Computed values

r²SCAN gives Chevrel phase Mo$_6$NaS$_8$ a total magnetic moment per atom of 0.00 μ_B/atom.

r²SCAN predicts that Chevrel-phase Mo$_6$HgS$_8$ has a total magnetic moment per atom of 0.00 μ_B/atom.

r2SCAN+rVV10 predicts that pyrite-type PtSb$_2$ has a total magnetic moment per atom of 0.00 μ_B/atom.

r2SCAN+rVV10 predicts that Sn$_2$MgLi$_2$Te$_4$ (space group R-3m) has a total magnetic moment per atom of 0.00 μ_B/atom.